Simulation summary

cubic RhAl (space group Pm-3m), point defect I_i, 1 bar I2 atmosphere, in the absence of compound formation by PBEsol on rescaled r2SCAN geometries (remark: not checked against measurements; the small cell strains the interstitial, raising its energy) → log10 of the iodine solubility (atoms per host atom) at 100 °C -160.5, log10 of the iodine solubility (atoms per host atom) at 400 °C -91.0, log10 of the iodine solubility (atoms per host atom) at 800 °C -58.7